r2SCAN+rVV10 shifted to the HSE06 gap run on C20H13IO2S (P-1) finished: refractive index at 589 nm (at 32° from a) = 1.78, refractive index at 589 nm (at 19° from c) = 2.00, refractive index at 589 nm (at 48° from b) = 2.17